Simulation summary

formula; space group; case; functional; result
Ti9Nb9Zn17Ga37; Immm; (211) surface; r²SCAN; surface energy per unit area 1.27 J/m2
Cu3PSe3S; Pmn21; -; r²SCAN; "shear modulus 33 GPa; tensile modulus 87 GPa"